First-principles data

[GGA-PBE] tantalum vanadium sulfide TaVS5 (space group Pm, monoclinic): net magnetic moment = 0.03 μB per atom